[ReO2(C6H6O7)(OH)(H2O)] in water, octahedral, singlet, ligand bound by 1 alcohol O and 1 carboxyl O, protonated at carboxyl O ×2; ligand, in any protonation state: citrate
functional: B3LYP-D4/C-PCM with 12 explicit outer waters
remark: a species may have a lower form
number of hydrogen bonds accepted from the outer waters: 4